Calculated properties

## MgYAlGe₂ (P3m1)
r²SCAN results
remark: doubtful
room-temperature resistivity: 62.6 μΩ-cm

## YCu₄Ga₂ (I4/mmm), at the lattice parameters of YCu₄Al₂
GGA-PBEsol results
room-temperature resistivity: 18.0 μΩ-cm

## Ti₃Zn₂Si (P4/mmm)
GGA-PBEsol results
room-temperature resistivity: 30.1 μΩ-cm

## TaVSn (Imma)
GGA-PBEsol results
room-temperature resistivity: 75.4 μΩ-cm

## Al₂LaPtGa (I4mm)
r²SCAN results
room-temperature resistivity: 27.5 μΩ-cm

## Zr₃RhAl₃Sn₂ (P6̄2m)
GGA-PBEsol results
remark: doubtful
room-temperature resistivity: 280.1 μΩ-cm

## Hf2RuAl3 (R-3m)
GGA-PBEsol results
room-temperature resistivity: 47.7 μΩ-cm

## ZrRuCuZn (Pmmm)
GGA-PBEsol results
room-temperature resistivity: 28.8 μΩ-cm

## LaInAlGe₂ (P3m1)
GGA-PBEsol results
room-temperature resistivity: 37.2 μΩ-cm

## Sc₃ZnC (P6₃/m), at the lattice parameters of Sc₃ZnO
GGA-PBEsol results
room-temperature resistivity: 89.7 μΩ-cm

## TaW₃Nb₂ (Cmm2), at the lattice parameters of TaW₃Mo₂
GGA-PBEsol results
room-temperature resistivity: 8.2 μΩ-cm

## SrPt₂ZnCd (I4̄m2)
r²SCAN results
room-temperature resistivity: 13.6 μΩ-cm

## Ni₅Al₃ (Cmmm)
r²SCAN results
room-temperature resistivity: 10.4 μΩ-cm

## La₄N₃ (Pm3̄m)
r²SCAN results
room-temperature resistivity: 53.5 μΩ-cm

## Ca2RhNiGe2 (P-4m2)
GGA-PBEsol results
room-temperature resistivity: 50.0 μΩ-cm

## Ti₆ZnSn₂ (P6̄2m)
GGA-PBEsol results
room-temperature resistivity: 71.8 μΩ-cm